{"formula": "Ca3BiNiO6", "sg": "C2/c", "xc": "r²SCAN", "magnetization M [μ_B/atom]": 0.09}